With r2SCAN meta-GGA, we obtain for Fe2Rh3Pt4 in C2/m a computed Eg of 0.00 eV.
Calculations on PtGeO4 in C2/m, No. 12 with r2SCAN+rVV10 shifted to the HSE06 gap yield a n(589 nm) for E ⊥ bc of 2.01, a nb(589 nm) of 2.42 and a nc(589 nm) of 2.49.
Calculations on Nb4BTe5 in C2/m, No. 12 with r2SCAN meta-GGA yield a CIE 1976 lightness of 70, a CIELAB red-green coordinate a* of 0.00, a b* value of 0.00 and a C* (CIELAB color) of 0.00.
With r2SCAN+rVV10, we obtain for Ba2C2At in C2/c, No. 15 an unscreened free-carrier plasma energy ħω_p of 2.27 eV, a lowest of the three principal unscreened plasma energies of 1.28 eV, a lowest bulk plasmon energy of 1.85 eV, an optical transparency window width ΔE above the plasmon of 2.16 eV, a solar-weighted absorptance of an optically thick sample of 73 % and a visible light transmittance of a 10 nm film of 81 %.
Calculations on KCuZnF6 in Imma, No. 74 with HSE06 hybrid DFT yield a computed Eg of 2.71 eV.
With r2SCAN meta-GGA, we obtain for Cs3Ga2F9 in P6_3/mmc, No. 194 a density of states effective mass for electrons of 0.53 m_e, a conduction band effective density of states Nc at 300 K of 9.7e+18 cm⁻³, a CB1–CB2 separation of 0.56 eV, a hole effective mass of 15 m_e, a mh* (DOS) of 22 m_e and a 300 K effective density of valence-band states NV of 2.6e+21 cm⁻³.
Calculations on Ti2WAu in P4/mmm, No. 123 with r2SCAN meta-GGA yield a PDOS(EF) of titanium 3d orbitals per eV per atom of Ti of 0.87, a PDOS(EF) of tungsten 5d orbitals per eV per atom of W of 0.58 and a PDOS(EF) of gold 5d orbitals per eV per atom of Au of 0.15.
Calculations on C32H16GeI2N8 in P-1 with r2SCAN+rVV10 shifted to the HSE06 gap yield a long-wavelength refractive index of 2.49, a high-frequency dielectric constant ε∞ of 6.19, a refractive index at a wavelength of 589 nm of 1.28, a long-wavelength birefringence of 1.089, a Δn(589 nm) of 1.008 and a direct-transition absorption onset at α = 1 × 10⁴ cm⁻¹ of 1.40 eV.